Calculated properties

Ta-doped Zn2SnO4 (P4122), 12.5% Ta_Sn, 1.5×10²¹ cm⁻³, periodic array of neutral dopants, at the undoped r2SCAN lattice, no spin-orbit coupling
functional: LAK on r²SCAN geometries
remark: not checked against measurements
mean energy of the Ta d level in the conduction band (above the valence band edge): 4.51 eV
bottom of the Ta d level in the conduction band (above the valence band edge): 4.10 eV
top of the Ta d level in the conduction band (above the valence band edge): 5.02 eV
filling of the Ta d level in the conduction band: 0.0 %
share on Ta of the Ta d level in the conduction band: 64 %